First-principles data

Calculations on Sr2CrNbO6 (C2/m) (+3% [010] uniaxial strain, lateral dimensions fixed) with r2SCAN meta-GGA (remark: not the ground state) yield a maximum atom-resolved spin moment of 2.499 μ_B, a strain energy E_s of 10.36 meV per atom and an axial stress under uniaxial loading (tensile positive) of 8.803 GPa.